{"formula": "Hg3ZnS4", "sg": "P-43m, cubic", "case": "vacant Zn site", "xc": "r²SCAN+rVV10 with HSE06 band edges", "remark": "further charges may be stable", "transition level ε(2+/4+) measured from the VBM [eV]": 0.36, "transition level ε(2+/4+) measured down from the CBM [eV]": 0.69, "transition level ε(2-/0) measured from the VBM [eV]": 0.58, "transition level ε(2-/0) measured down from the CBM [eV]": 0.46}
{"formula": "Pb2Ti3O8", "sg": "C2/m, monoclinic", "case": "N substitutional on O, Wyckoff site 4i, x = 0.09, y = 0, z = 0.4", "xc": "r²SCAN+rVV10 with HSE06 band edges", "remark": "further charges may be stable", "transition level ε(-/+) measured from the VBM [eV]": 0.43, "transition level ε(-/+) measured down from the CBM [eV]": 2.39}
{"formula": "Li2ZnSnSe4", "sg": "Pc, monoclinic", "case": "Cr substitutional on Sn", "xc": "r²SCAN with HSE06 band edges", "transition level ε(0/+) measured from the VBM [eV]": 0.28, "transition level ε(0/+) measured down from the CBM [eV]": 2.29, "transition level ε(-/0) measured from the VBM [eV]": 1.69, "transition level ε(-/0) measured down from the CBM [eV]": 0.89}
{"formula": "monoclinic Ga2S3", "sg": "Cc, monoclinic", "case": "vacant Ga site, crystallographic site 4a located at 0.16, 0.4, 0.49", "xc": "HSE06", "transition level ε(+/2+) measured from the VBM [eV]": 0.28, "transition level ε(+/2+) measured down from the CBM [eV]": 2.66, "transition level ε(-/+) measured from the VBM [eV]": 0.80, "transition level ε(-/+) measured down from the CBM [eV]": 2.14, "transition level ε(3-/-) measured from the VBM [eV]": 1.54, "transition level ε(3-/-) measured down from the CBM [eV]": 1.41}
{"formula": "Ba2SiSe4", "sg": "P21/m", "case": "F on Se's site, site 4f at 0.01 0.51 0.28", "xc": "HSE06", "transition level ε(-/+) measured from the VBM [eV]": 2.28, "transition level ε(-/+) measured down from the CBM [eV]": 0.97}
{"formula": "BaMg3(CO3)4", "sg": "R32", "case": "O vacancy, site 18f at 0.01 0.22 0.2", "xc": "r²SCAN with HSE06 band edges", "remark": "further charges may be stable", "transition level ε(0/2+) measured from the VBM [eV]": 2.56, "transition level ε(0/2+) measured down from the CBM [eV]": 4.25, "transition level ε(-/0) measured from the VBM [eV]": 5.43, "transition level ε(-/0) measured down from the CBM [eV]": 1.38}
{"formula": "Cu2CdGeTe3S", "sg": "Cm, monoclinic", "case": "F substitutional on S", "xc": "HSE06", "transition level ε(-/+) measured from the VBM [eV]": 0.51, "transition level ε(-/+) measured down from the CBM [eV]": 0.25}
{"formula": "hexagonal La2O3", "sg": "P-3m1, trigonal", "case": "N-vacancy pair (N_O–Va_O)", "xc": "HSE06", "remark": "a level of N_O–v_O may be missing", "transition level ε(2+/4+) measured from the VBM [eV]": 1.78, "transition level ε(2+/4+) measured down from the CBM [eV]": 3.53, "transition level ε(+/2+) measured from the VBM [eV]": 1.98, "transition level ε(+/2+) measured down from the CBM [eV]": 3.33, "transition level ε(0/+) measured from the VBM [eV]": 3.80, "transition level ε(0/+) measured down from the CBM [eV]": 1.50}